Simulation summary

Crystal; Space group; Method; Fraction of hole scattering due to polar phonons in the pure crystal at 900 K [%]; AMSET peak σS² along the most favorable axis divided by σS² along the least favorable axis at equal p-type doping and 900 K; Doping-optimised p-type AMSET power factor along the most favourable axis at 900 K [μW/(cm K²)]; Hole conductivity σ_p from AMSET (10¹⁹ holes/cm³, 900 K) [S/cm]; Hole drift mobility μ computed using AMSET at a carrier density of 10¹⁹ cm⁻³ and 900 K [cm2/V·s]
GeBr2F2; C2/c; AMSET without the carriers' screening of phonons (r2SCAN's bands fitted to HSE06's, with spin-orbit coupling); 85; 7.1; 2.6; 0.00; 0.0
chalcopyrite CdSnP2; I-42d; AMSET without the carriers' screening of phonons (r2SCAN's bands fitted to HSE06's, with spin-orbit coupling); 88; 1.1; 51.9; 46; 29
wurtz-stannite Cu2MgSiSe4; -; AMSET without the carriers' screening of phonons (r2SCAN's bands fitted to HSE06's, with spin-orbit coupling); 96; 3.0; 18.9; 11; 7
monoclinic MgTeO4; P2/c; AMSET without the carriers' screening of phonons (r2SCAN's bands fitted to HSE06's, with spin-orbit coupling); 96; 5.0; 4.3; 0.00; 0.0
rhombohedral ordered CdTe0.8S0.2; R3m; AMSET without the carriers' screening of phonons (r2SCAN's bands fitted to HSE06's, with spin-orbit coupling); 91; 6.6; 11.2; 20; 12
tetragonal Cs2MgSnTe4; I-42m; AMSET without the carriers' screening of phonons (r2SCAN's bands fitted to HSE06's, with spin-orbit coupling); 96; 1.7; 4.8; 5; 3
AgZn3GaS5; P1; AMSET without the carriers' screening of phonons (r2SCAN's bands fitted to HSE06's, with spin-orbit coupling); 94; 2.1; 6.3; 3; 2
rock-salt BaTe; -; AMSET without the carriers' screening of phonons (r2SCAN's bands fitted to HSE06's, with spin-orbit coupling); 97; 1.0; 7.0; 8; 5
orthorhombic ordered Mg0.75Hg0.25O; Pmn2_1; AMSET without the carriers' screening of phonons (r2SCAN's bands fitted to HSE06's, with spin-orbit coupling); 84; 66.2; 9.1; 1; 1
SrP; P-62m; AMSET without the carriers' screening of phonons (r2SCAN's bands fitted to HSE06's, with spin-orbit coupling); 97; 1.9; 8.4; 9; 5
Na2MgGeTe4; I-42m; AMSET without the carriers' screening of phonons (r2SCAN's bands fitted to HSE06's, with spin-orbit coupling); 94; 1.6; 12.1; 6; 4
tetragonal BeZnSn2As4; I-4; AMSET without the carriers' screening of phonons (r2SCAN's bands fitted to HSE06's, with spin-orbit coupling); 87; 1.1; 59.4; 103; 64
tetragonal ordered Cd0.5Zn0.5Te; I-42d; AMSET without the carriers' screening of phonons (r2SCAN's bands fitted to HSE06's, with spin-orbit coupling); 92; 1.0; 16.4; 28; 18
monoclinic CaMgGe2O6; C2/c; AMSET without the carriers' screening of phonons (r2SCAN's bands fitted to HSE06's, with spin-orbit coupling); 98; 4.6; 2.1; 0.00; 0.0
rhombohedral HgIn4P4S; R3m; AMSET without the carriers' screening of phonons (r2SCAN's bands fitted to HSE06's, with spin-orbit coupling); 95; 1.7; 22.7; 14; 9
PbZrO3; R-3; AMSET without the carriers' screening of phonons (r2SCAN's bands fitted to HSE06's, with spin-orbit coupling); 98; 11.5; 3.9; 5; 3
rhombohedral TiNb3O6; R-3; AMSET without the carriers' screening of phonons (r2SCAN's bands fitted to HSE06's, with spin-orbit coupling); 94; 10.3; 4.9; 2; 1
orthorhombic BaSnS3; Pnma; AMSET without the carriers' screening of phonons (r2SCAN's bands fitted to HSE06's, with spin-orbit coupling); 97; 12.9; 9.3; 3; 2
Ag2MgSiTe4; I-42m; AMSET without the carriers' screening of phonons (r2SCAN's bands fitted to HSE06's, with spin-orbit coupling); 92; 1.9; 19.2; 25; 16
triclinic TlSnSe3; P-1; AMSET without the carriers' screening of phonons (r2SCAN's bands fitted to HSE06's, with spin-orbit coupling); 84; 2.8; 5.2; 2; 1
tetragonal Cu2MgSnTe4; I-42m; AMSET without the carriers' screening of phonons (r2SCAN's bands fitted to HSE06's, with spin-orbit coupling); 85; 1.1; 39.4; 81; 50
hexagonal KBaSb; P-62m; AMSET without the carriers' screening of phonons (r2SCAN's bands fitted to HSE06's, with spin-orbit coupling); 93; 25.1; 5.5; 3; 2
tetragonal Zn2OSe; I-42d; AMSET without the carriers' screening of phonons (r2SCAN's bands fitted to HSE06's, with spin-orbit coupling); 93; 2.0; 11.0; 2; 1
tetragonal Al2SiTe; I-42d; AMSET without the carriers' screening of phonons (r2SCAN's bands fitted to HSE06's, with spin-orbit coupling); 84; 1.1; 44.4; 45; 28